First-principles data

* interstitial C close to the interface of a nitrided SiO2 layer on 4H-SiC(11-20), 0.9 Å into the 4H-SiC from interface 2, bonded to 1 O at charge +2, bonded to 1 N + 3 Si at charge -2: HISS (remark: one site in one model; the same calculation in HSE06 missed its lab check) effective correlation energy U (charge 0) 1.92 eV
* interstitial O near the interface of amorphous HfO2 on amorphous InGaZn4O7, 1.6 Å into the amorphous HfO2 from interface 2, bonded to 1 O at charge +2, bonded to 1 Hf + 1 In + 2 Zn at charge -2: HISS (remark: one site in one model; the defect moves or rebonds away from this site; its depth differs with its charge; the same calculation in HSE06 missed its lab check) effective correlation energy U (charge 0) -0.01 eV, effective correlation energy U (charge -1) 0.07 eV